First-principles data

MACE-MPA-0 (machine-learned potential) predicts that cubic Ba4O3 (P-43m) (biaxial ε∥ = +3.6%, (111) plane) has a lowest Γ-point phonon frequency excluding acoustic modes (imaginary reported as negative) of 68.02 cm-1.